## Pt3Si on amorphous HfSiO4
r2SCAN results
remark: a learned potential made the glass
work function of the parted electrode: 5.15 eV
unrelaxed work of separation: 0.697 J/m²

## Ir3Al on amorphous Al2O3
r2SCAN results
remark: a learned potential made the glass
work function of the parted electrode: 4.60 eV
unrelaxed work of separation: 2.02 J/m²